First-principles data

W₃Se₄S₂, freestanding sheet by Stillinger-Weber (force field) (remark: doubtful: the cell and its end members may not have kept one structure) → mixing energy relative to isostructural WSe₂ and WS₂ sheets 8.209 meV/atom